{"formula": "hydroxylated m-HfO2(-111) with 2.3 μ1-OH and 2.3 bridging OH per nm²", "case": "ordered monolayer of the aminosilane C10H17NSi (O-H* + R-SiMe2(NMe2) → O-SiMe2R* + HNMe2, R = phenyl), molecular coverage 2.29 nm⁻², 1 per periodic cell", "xc": "r2SCAN+rVV10 on rev-vdW-DF2 geometries", "remark": "this kind of calculation missed its lab check; such changes were mostly too negative", "coating-induced vacuum level shift without band bending [eV]": -0.16}
{"formula": "gas-phase reaction ScCl2F + HF → ScClF2 + HCl", "xc": "ωB97X-D3(BJ)", "Sc-F distance (new bond, first product) [Å]": 1.83, "MBO of the newly formed Sc–F bond in product 1": 0.92, "charge on Sc in the first product from Hirshfeld population analysis [e]": 0.90, "interatomic distance R(H-Cl) of the newly created bond in the second product [Å]": 1.28, "Mayer's bond order for the new hydrogen-chlorine bond in the second-listed product": 0.99}